Simulation summary

Calculations on a neutral Zn vacancy in Mg3ZnO4 (Pm-3m) (32-atom cell) with revTPSS (remark: doubtful) yield a total spin moment ms of the cell of 2 μB. Calculations on a Na_Ca center in Ca₂Ge (dicalcium germanide) (No. 139) (under +1.5% of biaxial strain in the (001) plane, 1 in 16) with DFT-PBE yield a cell length a of 5.174 Å, a lattice constant c of 7.155 Å, a ⟨d⟩ from the doped site to its 4 NNs of 3.202 Å and a volumetric strain based on volume per atom of -0.401 %.